First-principles data

Cd1 Mg2 Se4 Zn1 in P-4m2, tetragonal, (110) in-plane biaxial strain of +2%, no out-of-plane cell relaxation
functional: PBEsol
lowest optical phonon at the zone centre (negative if imaginary): 42.28 cm⁻¹
mean electronic relative permittivity: 6.031
long-wavelength refractive index (mean over directions): 2.456

Ga1 Nb1 Pd2 in F222, orthorhombic
functional: PBEsol
remark: doubtful: the cell and its end members may not have kept one structure
energy of mixing from NbPd3 and NbGa3 in the I4/mmm structure: 32.80 meV/atom